First-principles data

## Cr$_3$V$_5$O$_{12}$ (I2$_1$3, #199)
r2SCAN+U results
cell volume per atom: 10.3 Å³/atom

## CrMoF$_7$ (P$\bar{1}$, #2)
r2SCAN+U+rVV10 results
cell volume per atom: 13.3 Å³/atom